[r2SCAN+U] Fe7O8 [P-1]: formation energy per atom = -1.47 eV/atom
[r2SCAN+rVV10] NaAgCaCl4 [Imma]: formation energy per atom = -1.98 eV/atom
[r²SCAN] Ag8P [I4/mmm]: formation energy per atom = 0.09 eV/atom
[r²SCAN] Fe6RhPd12 [R-3]: formation energy per atom = -0.10 eV/atom
[r²SCAN] BaLaZnNbO6 [P1]: formation energy per atom = -3.00 eV/atom
[r2SCAN+rVV10] Rb2Nd2PaSe6 [C2/m]: formation energy per atom = -1.91 eV/atom
[r²SCAN] ScPd2Au [P4/mmm]: formation energy per atom = -0.87 eV/atom
[r²SCAN] CaNiSi3 [Cmmm]: formation energy per atom = -0.49 eV/atom
[r²SCAN] BaLaZnRuO6 [P1]: formation energy per atom = -2.36 eV/atom
[r2SCAN+rVV10] KSbBr6 [P4_2/m]: formation energy per atom = -0.86 eV/atom
[r2SCAN+rVV10] C24H16F4I2N2 [P-1]: formation energy per atom = -0.14 eV/atom
[r²SCAN] Y2Ir4Ga3Ge [P-4m2]: formation energy per atom = -0.80 eV/atom
[r²SCAN] MgAu6Zn5 [Immm]: formation energy per atom = -0.29 eV/atom
[r2SCAN+rVV10] KTl2Np3S8 [R3m]: formation energy per atom = -1.37 eV/atom
[r2SCAN+U] LiIn2TiCl6 [P-1]: formation energy per atom = -1.56 eV/atom
[r2SCAN+rVV10] Rb3CaCe2Se6 [C2/m]: formation energy per atom = -1.94 eV/atom
[r²SCAN] BaPrTcN4 [P2_1/m]: formation energy per atom = -0.94 eV/atom
[r2SCAN+rVV10] Cs3MgBr5 [I4/mcm]: formation energy per atom = -1.96 eV/atom
[r2SCAN+U] Cu2NiV3(PO4)6 [P1]: formation energy per atom = -2.20 eV/atom
[r²SCAN] PrYCu2O4 [P-3m1]: formation energy per atom = -2.47 eV/atom
[r²SCAN] ScHf2Pt3 [Pmmn]: formation energy per atom = -1.14 eV/atom
[r²SCAN] Na2Mg2US6 [C2/m]: formation energy per atom = -1.51 eV/atom
[r²SCAN] CoRhPd2As2 [P-4m2]: formation energy per atom = -0.36 eV/atom
[r²SCAN] LaRhPdGa2 [P4/nmm]: formation energy per atom = -0.90 eV/atom